zincblende GeSi, chromium replacing germanium, ordered model, q = -1, spin moment 3 μB | r2SCAN (remark: rough, as its electronic state depends on the k-points) | off-center displacement of Cr: 0.12 Å